Calculated properties

Task: estimate the DFT-r2SCAN result for MgSiO<sub>3</sub> (Cc, No. 9).
Answer: formation energy from the elements -2.94 eV/atom
As measured, MgSiO3 (enstatite, Pbca) has a formation enthalpy of -1549 kJ/mol (298 K).

Task: estimate the r2SCAN+U result for ScCrF5 (P4/nmm).
Answer: formation energy from the elements -3.41 eV/atom